DFT results

| crystal | symmetry | case | functional | ΔH_sol(Tl on V site) [eV] | enthalpy of solution of Tl substituting for V at the solubility limit [eV] | volume change per Tl atom substituting for V [Å^3] |
|---|---|---|---|---|---|---|
| TaVB3 | Cmcm | dilute Tl solute | r²SCAN | 5.52 | 5.52 | 9.2 |